Q: What does GFN1-xTB (tight binding) give for MoW2NbS8 [#156]?
A: The average DOS within approximately ±0.4 eV of the Fermi level is 0.253 states/eV per atom.